Task: estimate the LDA result for MnGa4 (Im-3m) (at 8 GPa).
Answer: volume 15.4 Å³ per atom